Computed values

* Au [Fm-3m], point defect W_{Au}: GGA-PBEsol (remark: it's magnetic in only some functionals) local magnetic moment of the W defect atom, positive when parallel to the cell's total moment 0.00 Bohr magnetons